DFT results

LDA predicts that MnFePd3Ni3 intermetallic in Pmmm (+2.4% uniaxial deformation along [010]) has a density of states N(E) averaged over approximately EF ± 0.2 eV of 0.769 states/eV per atom, a spin polarization near EF of -37.69 % and a maximum spin magnetic moment on a single atom of 3.616 Bohr magnetons.
PBE predicts that CrMnP (chromium manganese phosphide) in P4/nmm has a density of states N(E) averaged over approximately EF ± 0.2 eV of 0.994 states/eV per atom, a spin polarization near EF of 17.12 % and a maximum spin magnetic moment on a single atom of 1.159 Bohr magnetons.
SCAN predicts that LaSbRu2O6 in R32 (remark: doubtful: the run may have ended in a false, metastable or unconverged electronic or spin state) has a density of states N(E) averaged over approximately EF ± 0.2 eV of 0.918 states/eV per atom and a maximum spin magnetic moment on a single atom of 0.000 Bohr magnetons.
AM05 predicts that TaSiC2 in R3m has a density of states N(E) averaged over approximately EF ± 0.2 eV of 0.383 states/eV per atom and a mean magnitude of the group velocity on the Fermi surface of 3.739 10⁵ m/s.
LDA predicts that Zr6CN3 in R3 has a density of states N(E) averaged over approximately EF ± 0.2 eV of 0.591 states/eV per atom.
PBEsol predicts that MoVS2Se2 in P-6m2 has a density of states N(E) averaged over approximately EF ± 0.2 eV of 0.448 states/eV per atom, a spin polarization near EF of -39.54 % and a maximum spin magnetic moment on a single atom of 0.606 Bohr magnetons.
r2SCAN predicts that rhombohedral antimony in R-3m (+0.5% uniaxial deformation along [11-20]) (remark: doubtful) has a density of states N(E) averaged over approximately EF ± 0.2 eV of 0.055 states/eV per atom.
LDA gives HfWO5 (hafnium tungsten oxide) in Amm2 (remark: doubtful) a density of states N(E) averaged over approximately EF ± 0.2 eV of 0.101 states/eV per atom.
PBEsol predicts that TaWMo3As5 (tantalum tungsten molybdenum arsenide) in P3m1 has a density of states N(E) averaged over approximately EF ± 0.2 eV of 0.456 states/eV per atom.
PBEsol gives In2Al intermetallic in I4/mmm a density of states N(E) averaged over approximately EF ± 0.2 eV of 0.478 states/eV per atom.
PBE gives BaPbNb2O6 (barium lead niobium oxide) in P4mm (under biaxial strain of +2% in the (001) plane) a density of states N(E) averaged over approximately EF ± 0.2 eV of 0.299 states/eV per atom.
AM05 predicts that RuWO5 in Amm2 has a density of states N(E) averaged over approximately EF ± 0.2 eV of 0.246 states/eV per atom.
PBE predicts that In2CuSn intermetallic in C2/m (at 1.5 GPa) has a density of states N(E) averaged over approximately EF ± 0.2 eV of 0.382 states/eV per atom and a mean magnitude of the group velocity on the Fermi surface of 11.24 10⁵ m/s.
LDA gives TiMoRu2 intermetallic in P4/mmm a density of states N(E) averaged over approximately EF ± 0.2 eV of 0.753 states/eV per atom and a mean magnitude of the group velocity on the Fermi surface of 4.373 10⁵ m/s.
PBE predicts that LaPb3 intermetallic in Pm-3m (same cell size and shape as LaSn3) (remark: doubtful) has a density of states N(E) averaged over approximately EF ± 0.2 eV of 0.600 states/eV per atom and a mean magnitude of the group velocity on the Fermi surface of 5.500 10⁵ m/s.
PBEsol predicts that TaW2 in I4/mmm has a density of states N(E) averaged over approximately EF ± 0.2 eV of 0.379 states/eV per atom, a mean magnitude of the group velocity on the Fermi surface of 8.239 10⁵ m/s, a direction-averaged ωp of 6.867 eV, an in-plane Drude plasma frequency of 7.052 eV, a bare c-axis plasma frequency ωp,c of 6.482 eV and an orientation-averaged ρλ product of 9.695 10⁻¹⁶ Ω m².